First-principles data

formula  space group  theory  elastic stiffness c44 [GPa]  Poisson's ratio (Hill)  polycrystalline P-wave velocity [km s⁻¹]  vt (polycrystal) [km s⁻¹]  Debye temperature from elastic wave velocities [K]
Zr2OS  P63/mmc  MACE-MPA-0 (machine-learned potential)  76.78  0.400  6.181  2.525  339.5